Computed values

MnMoAs (space group #216), (110) surface, slab thickness = 7.9 Å
functional: PBEsol+DMFT
largest paramagnetic-state d-shell local moment at long times: 1.167 Bohr magnetons
largest instantaneous d-shell moment m_inst: 2.302 Bohr magnetons
quasiparticle mass enhancement: 1.840

AlIn₂PAs₂ (space group #156), neutral antisite indium on the arsenic sublattice (site 2 of 4), 48 atoms per supercell
functional: AM05
remark: doubtful
net spin magnetic moment per cell: 0.083 Bohr magnetons

ordered ZrCuSi₀.₂₅Ge₀.₇₅As (space group #121)
functional: r²SCAN
mixing energy relative to ZrCuGeAs and ZrCuSiAs in the P4/nmm structure: 1.459 meV/atom

BiSn₄In₁₀ (space group #87), (100) surface, slab thickness = 11.2 Å
functional: optB88-vdW
remark: doubtful: it includes the strain energy of another functional's geometry
surface energy: 0.4 J/m^2

C15 V₂Ta
functional: r2SCAN+SOC
electronic DOS in a window of about ±0.4 eV centered on the Fermi energy: 1.258 states/eV per atom

ZrMo4, (100) film, about 7 Å thick ({210} on the underlying cubic axes), with Cr for the outermost Mo
functional: PBEsol
remark: doubtful
electronic DOS in a window of about ±0.2 eV centered on the Fermi energy: 1.115 states/eV per atom

Zr₆C₃O₂ (space group #12), neutral zirconium vacancy defect (site 2 of 2), 33 atoms per supercell
functional: LDA
electronic DOS in a window of about ±0.4 eV centered on the Fermi energy: 0.298 states/eV per atom

NiTi₂As (space group #11), (001) surface, slab thickness = 13.1 Å
functional: HSE06
electronic DOS in a window of about ±0.2 eV centered on the Fermi energy: 0.603 states/eV per atom

BNbO₄ (space group #216), (110) surface, slab thickness = 13.4 Å
functional: r²SCAN
surface energy: 1.7 J/m^2

FeAsO4 (space group Pmn21), Pb substituting for Fe, 1 in 4
functional: vdW-DF2
remark: not the ground state
net spin magnetic moment per cell: 14 Bohr magnetons
largest local spin magnetic moment μ_spin: 3.820 Bohr magnetons

ZnCu₆Au₅ (space group #71), (001) surface, slab thickness = 5.9 Å
functional: vdW-DF2
remark: doubtful
vacuum work function: 5.3 eV

LaIrIn2 (space group Cmcm), (010) surface, 15.3 Å film
functional: rev-vdW-DF2
vacuum work function: 3.3 eV